Computed values

In3BN2P2 in P3m1 (-1.2% equibiaxial strain in (0001)) was studied in MS1, where its atomic volume equals 16.9 Å^3/atom.